First-principles data

Task: estimate the HSE06-D3(BJ)//r2SCAN+rVV10 result for the reaction Zr(tfac)2* + F* + Htfac(g) → Zr(tfac)3* + HF(g) (tfac = trifluoroacetylacetonate) at a top Zr atom (originally bonded to 6 F; already out on the surface, 6.4 Å from its lattice site) on fluorinated monoclinic ZrO2(-111), with 18.0 F per nm² (in a rebuilt form of the surface, 1.33 nm² cell) (remark: not checked against measurements; crowded by its periodic images; includes a rearrangement of the surface; the surface has many rebuilt forms, and lower ones may exist; the surface is metastable, as it has a lower form).
Answer: ΔE_rxn for the ligand-uptake step 0.24 eV